Ti$_{2}$Nb$_{2}$CN$_{3}$ (C2/m, no. 12), (010) slab, 6.1 Å film by PET-OMat-S (machine-learned potential) -> surface energy 2.47 J/m²